DFT results

Compound	System	Theory	Remark	Result
added oxygen atom in amorphous Cu50Zr50	single cell, most stable site, Zr neighbors at 2.18, 2.23, 2.28, 2.34, 2.36, 2.49 Å, ZPE not included	PBEsol on rescaled r2SCAN geometries	not checked against measurements; a learned potential made the glass	lowest site solution energy per atom referenced to gaseous O2 in its triplet state -5.68 eV
an extra N atom in amorphous W4N	mean over cells, without zero-point energy	r²SCAN	not checked against measurements; the glass itself settled at a site, which makes this unsure; a learned potential made the glass	energy of solution per solute atom at the most favorable site with respect to gas-phase N2 -1.35 eV